{"compound": "rock-salt magnesium sulphide", "space_group": "Fm-3m, cubic", "system": "at 5 GPa", "method": "PW91", "calculated Eg (direct) [eV]": 4.076}